Simulation summary

r²SCAN+rVV10 gives TiRuTe [F-43m] an atomic volume of 19 Å^3/atom. r2SCAN predicts that TiNb2B [Pmmn, orthorhombic] has an atomic volume of 14 Å^3/atom. HSE06 predicts that Zn2OSe [I-42d] has an atomic volume of 17 Å^3/atom. optB86b-vdW predicts that NbWO4 [Cmmm, orthorhombic] has an atomic volume of 11 Å^3/atom.